Simulation summary

Crystal & Symmetry & Functional & Bulk modulus K [GPa] \\
\hline
ThMn$_{12}$ & I$\bar{4}$m2 & r2SCAN & 68 \\